Computed values

[PBEsol on r²SCAN geometries] Li atom occupying an Ru site in amorphous Ru₇₀Ta₃₀, averaged over sites (remark: the same calculation in r2SCAN missed its lab check; a learned potential made the glass; only 2 sites gave a value; sites were chosen for an easy hop of the host's atom): activation energy offset from ruthenium self-diffusion by vacancy hopping (migration energy difference minus vacancy binding energy) = -0.44 eV